Computed values

* tetragonal ZrO$_2$:La,Mo (P42/nmc, 6.25% La and 3.12% Mo relative to all cations), fully relaxed, single Zr$_{29}$La$_2$MoO$_{64}$ SQS: HSE06 on r2SCAN+rVV10 geometries (remark: the same calculation in r2SCAN+rVV10 missed its lab check) energy referenced to the polar Pca21 structure -4.5 meV per formula unit
* antipolar orthorhombic (Pbca) ZrO2 with Sr on 6.25% of the cation sites and Nb on 12.5% of the cation sites, stress-free, one quasi-random Zr26Nb4Sr2O64 cell: DFT (PBEsol) (remark: not checked against measurements) energy referenced to the polar Pca21 structure -8.2 meV per formula unit
* Al-doped monoclinic Hf$_{0.25}$Zr$_{0.75}$O$_2$ (P21/c) with Al on 6.25% of cation sites and charge-compensating vacancies on 1.56% of O sites, fully relaxed, single Zr$_{23}$Hf$_7$Al$_2$O$_{63}$ SQS: r2SCAN+rVV10 (remark: not checked against measurements) energy referenced to the polar Pca21 structure -30.7 meV per formula unit
* tetragonal HfO$_2$:Ca,Ta (P42/nmc, 6.25% Ca and 12.5% Ta relative to all cations), fully relaxed, single Hf$_{26}$Ta$_4$Ca$_2$O$_{64}$ SQS: DFT (PBEsol) (remark: the same calculation in r2SCAN+rVV10 missed its lab check; the tetragonal cell is distorted, and is tetragonal only on average) energy referenced to the polar Pca21 structure 44.3 meV per formula unit